Relaxed structures from a DFT study of Al on La's site next to N on O's site in La2O3 (P-3m1); on the O site with 6 La at a mean 2.73 Å

They can include metastable forms, forms that only their symmetry keeps from distorting, and reference structures, such as a clean host or a free molecule. Many lattices were held, and may come from another functional. Learned potentials proposed many of the starting structures, and made any amorphous part.

A supercell with the defect (1 Al, 47 La, 1 N and 71 O atoms, net moment 1 μB), relaxed in HSE06:
120
Lattice="0 13.6321 0 11.8057 -6.816 0 0 -6.816 -12.254" pbc="T T T"
O 0.01 0.01 -12.251
O 9.833 -3.41 -12.238
O 1.976 -3.027 -12.178
O 11.494 -0.173 -12.155
O 3.922 0.021 -12.246
O 7.869 -0.01 -12.24
N 4.161 -6.939 -12.103
La 11.798 -11.366 -10.766
La 9.858 -7.948 -10.759
La 3.925 -4.546 -10.759
La 5.881 -1.123 -10.75
La 1.962 5.708 -10.775
La 5.904 -7.946 -10.748
La 7.858 -4.575 -10.74
La 11.767 -4.52 -10.747
La 1.968 -1.116 -10.741
La 9.82 -1.145 -10.734
La 7.879 2.24 -10.745
La 3.964 2.302 -10.747
O 7.895 -9.115 -10.136
O 11.778 -9.096 -10.06
O 1.947 -5.651 -10.117
O 9.83 -5.691 -10.097
O 7.799 -2.322 -10.105
O 5.91 1.143 -10.092
O 1.966 1.233 -10.108
O 0.004 4.521 -10.05
O 5.907 -5.651 -10.027
O 3.961 -2.259 -10.047
O 9.826 1.161 -10.04
O 3.916 4.531 -10.044
O 11.799 -11.371 -8.287
O 9.813 -7.96 -8.33
O 5.925 -7.949 -8.274
O 3.921 -4.552 -8.276
O 7.874 -4.553 -8.28
O 11.786 -4.552 -8.286
O 1.963 -1.106 -8.259
O 5.923 -1.126 -8.31
O 9.809 -1.141 -8.261
O 3.952 2.271 -8.282
O 7.874 2.278 -8.288
O 1.962 5.722 -8.319
La 11.785 -9.089 -7.667
La 3.954 -2.265 -7.665
La 7.853 -2.291 -7.651
La 1.967 1.171 -7.699
La 7.872 4.54 -7.656
La 0.011 4.56 -7.665
La 3.918 4.568 -7.666
La 1.954 7.965 -7.653
La 5.898 -5.673 -7.637
La 9.827 -5.705 -7.649
La 5.916 1.126 -7.649
La 9.837 1.133 -7.636
O 1.966 3.456 -6.188
O 7.933 -6.813 -6.085
O 11.733 -6.839 -6.146
O 1.946 -3.378 -6.112
O 5.893 -3.382 -6.121
O 9.861 -3.446 -6.087
O 4.003 -0.013 -6.146
O 7.831 0.019 -6.083
O 5.891 3.393 -6.1
O 9.857 3.44 -6.093
O 0.011 6.78 -6.096
O 3.923 6.782 -6.083
La 11.779 -4.536 -4.727
La 1.972 -1.163 -4.745
La 3.97 2.277 -4.734
La 9.839 -7.95 -4.614
La 7.903 -4.564 -4.577
La 3.94 -4.538 -4.6
La 5.911 -1.132 -4.627
La 9.865 -1.149 -4.582
La 7.867 2.263 -4.591
La 1.969 5.686 -4.622
La 5.882 5.661 -4.581
La 0.003 9.12 -4.58
O 1.973 1.134 -4.197
O 7.892 -2.285 -3.956
O 3.877 -2.25 -3.957
O 5.91 7.947 -3.951
O 1.965 7.972 -3.962
O 9.906 -5.647 -3.908
O 9.85 1.132 -3.944
O 5.858 1.177 -3.936
O 0.008 4.471 -3.928
O 3.93 4.463 -3.929
O 7.854 4.537 -3.948
O 0.073 11.406 -3.92
Al 1.976 1.134 -2.383
O 5.928 -1.151 -2.236
O 0.434 2.026 -2.151
O 7.86 2.261 -2.161
O 1.97 5.711 -2.227
O 5.865 5.655 -2.15
O 9.818 5.664 -2.211
O 0.005 9.136 -2.151
O 3.936 9.107 -2.177
O 7.907 -4.564 -2.143
O 9.875 -1.162 -2.145
O 1.991 -0.645 -2.138
O 3.524 2.01 -2.14
La 9.954 -5.714 -1.5
La 7.876 -2.278 -1.538
La 3.917 -2.213 -1.539
La 5.846 1.122 -1.53
La 9.853 1.137 -1.516
La 0.092 4.463 -1.508
La 3.852 4.455 -1.506
La 7.864 4.541 -1.528
La 5.903 7.945 -1.518
La 1.968 7.963 -1.529
La 0.04 11.476 -1.503
O 10.014 -3.516 -0.086
O 5.742 3.311 -0.103
O 1.975 10.418 -0.117
O 5.877 -3.403 -0.018
O 7.846 0.002 -0.009
